First-principles data

Crystal; Space group; Case; expt.; Method; Remark; Result
Ba2NiGa; R3m, #160; -; -; Meep, on r2SCAN+rVV10; -; "wire-grid polarizer extinction ratio at 193 nm 10.4 dB; transmission of the wire grid at 193 nm 23 %"
Ti3Al2O; P4132; -; -; Boltzmann equation in r2SCAN; "without scattering by electrons; metallic, and in good metals electrons carry most of the heat; the lattice part leaves out scattering by electrons, so may be too high"; "κ_e at room temperature (Wiedemann–Franz, r2SCAN) 6.90 W/(m K); lattice thermal conductivity anisotropy ratio κ_max/κ_min at room temperature (BTE, r2SCAN) 1.00; κ_lat along the lowest-conductivity axis (T = 300 K, r²SCAN) 16.9 W/(m K); κ_l,avg (300 K, phonon BTE, r2SCAN) 16.95 W/(m K)"
Hf4CN3; R-3m, #166; -; -; the Boltzmann equation for a metal (on r2SCAN's electron-phonon coupling, with PBEsol's spin-orbit correction); -; "electronic mean free path ℓ at room temperature from r²SCAN, with any spin–orbit coupling correction included 6.0 nm; resistivity due to electron-phonon scattering at room temperature 16.43 μΩ cm; r2SCAN resistivity of a square wire of width 8 nm at room temperature, including any spin-orbit correction 25.4 μΩ cm; electron transport relaxation time τ_tr at room temperature (Drude model, r2SCAN, incl. any SOC correction) 5.5 fs; maximum-to-minimum directional resistivity ratio from r2SCAN with any spin-orbit coupling correction 1.30; minimum over directions of the phonon-limited resistivity ρ at room temperature (r2SCAN, with SOC correction if any) 15.16 μΩ cm"
CaBi2Te4; R-3m, #166; (0001) surface; -; r²SCAN; -; E_vac − E_VBM 5.76 eV
Y3IrO; Cmcm; -; -; r²SCAN; -; net spin moment 0.00 μ_B/atom
ScV2O6; P2_1/c, #14; -; -; r2SCAN+U; -; calculated smallest direct gap 1.12 eV
BiOS; Cmce, #64; -; -; r2SCAN+rVV10; -; heat of formation -0.89 eV/atom
Sb2AsS2; C2/m, #12; -; -; r²SCAN; -; heat of formation -0.21 eV/atom
Ag2MnGeSe4; I-4, #82; -; -; PBEsol+U, on the structure from r2SCAN, of the electrons alone, at long wavelengths; -; "linear birefringence 0.002; real part of the refractive index 3.113"
ScCu4Si2; P4_2/mnm, #136; -; -; r²SCAN; -; "D_calc 6.23 g/cm³; E_hull (compound itself excluded from the hull) 13 meV/atom; E_coh per atom 4.50 eV/atom; N(E_F) 0.35 per eV per atom"
RbAu3In4; P4/mmm, #123; -; -; r²SCAN; -; "shear modulus 16 GPa; modulus of elasticity in tension 42 GPa"
YbAu2; I4/mmm, #139; -; -; r²SCAN; -; net spin moment 0.00 μ_B/atom
half-Heusler MgNiSb; F-43m, #216; -; -; r²SCAN; -; "energy width ΔE of the transparent range above the lowest plasmon resonance 0.00 eV; bandwidth of hyperbolic dispersion 0.00 eV; C*_ab 42; CIELAB lightness 51.7; a* 37; CIE b* -20"
GaAlSb2; I-42d, #122; -; -; r2SCAN+rVV10; -; "r2SCAN phonon thermal conductivity in the a direction at room temperature from Boltzmann transport theory 42.77 W/(m K); lattice thermal conductivity along the b axis at room temperature (BTE, r2SCAN) 42.77 W/(m K); κ_L,c(300 K) from DFT (r2SCAN) + phonon BTE 39.72 W/(m K); Λ_50 at room temperature (phonon BTE, r2SCAN) 1268.4 nm; isotope-pure κ_ph at room temperature, averaged over directions (BTE, r2SCAN) 42.64 W/(m K); proportion of heat-carrying phonon scattering due to four-phonon interactions in an r2SCAN BTE calculation at room temperature 19.3 %"
LuPt; Pnma, #62; -; formation enthalpy = -236.8 kJ/mol (298 K, high temperature calorimetry); r²SCAN; -; heat of formation -1.38 eV/atom
La5AlSi2O13; Pm, #6; -; -; r²SCAN; -; "shear modulus 56 GPa; modulus of elasticity in tension 146 GPa"